{"compound": "(100)-oriented Ru2P surface", "space_group": "Pnma, orthorhombic", "method": "r2SCAN", "work function [eV]": 4.8}
{"compound": "(101)-oriented LaAu surface", "space_group": "Pnma, orthorhombic", "method": "r2SCAN", "work function [eV]": 2.4}
{"compound": "(10-11)-oriented UCo4B surface", "space_group": "P6/mmm, hexagonal", "method": "r2SCAN", "work function [eV]": 3.9}
{"compound": "(310)-oriented Ta3Rh surface", "space_group": "Pm-3n, cubic", "method": "r2SCAN", "work function [eV]": 4.2}
{"compound": "Pd5AgP", "space_group": "P4/mmm", "system": "(112) surface", "method": "r2SCAN", "work function [eV]": 4.9}
{"compound": "HoRh2Ge2", "space_group": "I4/mmm", "system": "(103) surface", "method": "r2SCAN", "work function [eV]": 4.4}
{"compound": "(010)-oriented Cu2GeSe2S surface", "space_group": "Imm2, orthorhombic", "method": "r2SCAN", "work function [eV]": 5.0}
{"compound": "(010)-oriented YHf3Ir2 surface", "space_group": "Pmc2_1, orthorhombic", "method": "r2SCAN", "work function [eV]": 3.0}
{"compound": "(310)-oriented CaMg4Au2 surface", "space_group": "P4_2/mnm, tetragonal", "method": "r2SCAN", "work function [eV]": 3.5}
{"compound": "(01-12)-oriented TiRhZn surface", "space_group": "P-3m1, trigonal", "method": "r2SCAN", "work function [eV]": 4.4}
{"compound": "(103)-oriented ThCo2Ge2 surface", "space_group": "I4/mmm, tetragonal", "method": "r2SCAN", "work function [eV]": 4.0}
{"compound": "(116)-oriented CePt2In6Pb surface", "space_group": "I4/mmm, tetragonal", "method": "RPBE", "work function [eV]": 3.8}